Computed values

formula  system  functional  shortest bond from the adsorbed Ga to the surface's P [Å]  Hirshfeld charge of the adsorbed Ga atom [e]  Hirshfeld charge of the adsorbed C atom [e]
H-terminated GaP(001)-(2×2)  reaction GaCH3(g) → GaCH3* (adsorption of a growth species), one H on each dimer, 1.18 nm² cell  r2SCAN+rVV10  2.44  0.22  -0.25